Formula	Symmetry	System	Functional	Remark	Result	lab value
Ni2As2S3Se3	#146	-	rev-vdW-DF2	-	electronic density of states near the Fermi level (within about 0.2 eV) 0.688 states/eV per atom	-
AgGeN	#186	-	MS2	doubtful	electronic density of states near the Fermi level (within about 0.2 eV) 0.047 states/eV per atom	-
MgZnO2	R3m	+2.4% biaxial strain in the (0001) plane	r²SCAN+D3(BJ)-ATM	-	atomic volume 12 Å^3/atom	-
Mg3SnSe2Te2	#47	+2.25% uniaxial strain along [001], other dimensions held	GGA-PBEsol	-	electronic density of states near the Fermi level (within about 0.2 eV) 0.070 states/eV per atom; strain energy 3.764 meV atom⁻¹; uniaxial tensile stress (negative in compression) 2.130 GPa	-
Pt3Fe	Cmmm	-	GGA-PBEsol	-	net spin moment 1.0 Bohr magnetons per atom	Pt3Fe (disordered fcc, Fm-3m): saturation moment per atom = 1 μB (disordered by cold working, low temperature)
Ba3Ti3O8	#12	+2% uniaxial strain along [100], other dimensions held	GGA-PBE	-	net spin moment 0.1 Bohr magnetons per atom	-
Cd3SeTe2	#5	+1.5% biaxial strain in the (001) plane	vdW-DF-cx	-	electronic density of states near the Fermi level (within about 0.2 eV) 0.019 states/eV per atom	-
ScAlN2	#166	-	r2SCAN meta-GGA	-	atomic volume 10 Å^3/atom	-
PbTaVS6	-	sheet	WC	-	calculated bandgap energy 0.5 eV	-
InVO2S2	Cmmm	on the lattice of InTaO2S2	GGA-PBE	-	average distance from each atom to its closest neighbor 2.130 Å; mean bond length between the V site and its 2 nearest neighbours 1.919 Å	-
HfZrTi2O8	#8	-2% uniaxial strain along [010]	HSE06 hybrid DFT	-	calculated bandgap energy 5.1 eV	-
HfS2	-	ultrathin sheet, +3% biaxial strain in its plane	r2SCAN meta-GGA	-	ionization energy 6.9 eV	-